Relaxed structures from a DFT study of the reaction Ni(tmeda)Cl2* → Ni(tmeda)Cl* + Cl* on Al/Ni-terminated NiAl(110) precovered with 6.1 Cl per nm²

They can include metastable forms and reference structures, such as a clean host or a free molecule. Learned potentials proposed many of the starting structures, and made any amorphous part.

A slab (Al56Cl10Ni56), relaxed in rev-vdW-DF2 with the first 56 atoms held:
122
Lattice="14.112 0 0 -4.704 11.6418 0 0 0 25" pbc="T T F"
Ni 0 0 6
Ni 7.056 0 6
Al 4.704 0.832 6
Al 11.76 0.832 6
Ni 2.352 1.663 6
Ni 9.408 1.663 6
Al 0 2.495 6
Al 7.056 2.495 6
Ni 4.704 3.326 6
Ni 11.76 3.326 6
Al 2.352 4.158 6
Al 9.408 4.158 6
Ni 0 4.989 6
Ni 7.056 4.989 6
Al -2.352 5.821 6
Al 4.704 5.821 6
Ni 2.352 6.652 6
Ni 9.408 6.652 6
Al 0 7.484 6
Al 7.056 7.484 6
Ni -2.352 8.316 6
Ni 4.704 8.316 6
Al 2.352 9.147 6
Al 9.408 9.147 6
Ni 0 9.979 6
Ni 7.056 9.979 6
Al -2.352 10.81 6
Al 4.704 10.81 6
Ni 3.528 0 8.037
Ni 10.584 0 8.037
Al 1.176 0.832 8.037
Al 8.232 0.832 8.037
Ni 5.88 1.663 8.037
Ni 12.936 1.663 8.037
Al 3.528 2.495 8.037
Al 10.584 2.495 8.037
Ni 1.176 3.326 8.037
Ni 8.232 3.326 8.037
Al -1.176 4.158 8.037
Al 5.88 4.158 8.037
Ni 3.528 4.989 8.037
Ni 10.584 4.989 8.037
Al 1.176 5.821 8.037
Al 8.232 5.821 8.037
Ni -1.176 6.652 8.037
Ni 5.88 6.652 8.037
Al 3.528 7.484 8.037
Al 10.584 7.484 8.037
Ni 1.176 8.316 8.037
Ni 8.232 8.316 8.037
Al -1.176 9.147 8.037
Al 5.88 9.147 8.037
Ni -3.528 9.979 8.037
Ni 3.528 9.979 8.037
Al 1.176 10.81 8.037
Al 8.232 10.81 8.037
Ni 0.012 0.01 9.993
Al 11.774 0.842 10.022
Al 0.03 2.499 10.012
Al 7.052 2.469 10.044
Al 9.419 4.162 10.013
Al -2.349 5.816 10.023
Al 4.69 5.793 10.011
Al 0.011 7.471 10.033
Al 2.354 9.121 10.033
Al 9.394 9.147 10.035
Al -2.333 10.809 10.028
Al 4.699 0.782 10.05
Ni 2.355 1.629 10.065
Ni 9.418 1.679 10.139
Ni 4.702 3.283 10.091
Ni 11.787 3.333 10.122
Al 2.35 4.117 10.056
Ni -0.008 4.997 10.087
Ni 7.061 5 10.124
Ni 2.333 6.59 10.127
Ni 9.428 6.65 10.149
Al 7.092 7.495 10.054
Ni -2.349 8.315 10.1
Ni 4.729 8.307 10.107
Ni 7.068 9.996 10.11
Al 4.721 10.811 10.062
Ni 2.366 11.609 10.141
Ni 0.002 9.936 10.153
Ni 13.001 1.691 11.892
Ni 8.306 3.304 11.9
Ni 10.553 5.027 11.918
Ni -1.142 6.582 11.908
Ni 5.892 6.628 11.88
Ni -3.523 9.999 11.883
Ni 3.458 0.011 12.006
Ni 10.713 0.001 11.956
Ni 5.786 1.644 11.956
Ni 1.163 3.27 11.993
Ni 3.528 4.892 11.973
Ni 1.18 8.284 11.963
Ni 8.227 8.417 12.041
Ni 3.501 9.948 11.954
Al 5.895 4.095 12.117
Al 3.515 7.474 12.082
Al 1.145 0.823 12.214
Al 8.27 0.819 12.173
Al 3.471 2.468 12.191
Al 10.636 2.515 12.214
Al -1.118 4.11 12.241
Al 8.235 5.827 12.222
Al 10.562 7.539 12.169
Al -1.208 9.13 12.2
Al 5.911 9.161 12.179
Al 1.185 10.752 12.204
Al 8.319 10.861 12.166
Al 1.18 5.704 12.254
Cl 4.524 6.179 13.8
Cl 6.743 0.807 13.97
Cl 10.149 1.042 14.014
Cl 7.371 4.063 13.979
Cl 11.359 4.244 14.013
Cl -2.03 7.493 13.967
Cl 4.526 9.454 14.033
Cl -0.57 10.552 14.032
Cl 1.337 7.19 14.059
Cl 8.54 7.26 14.083
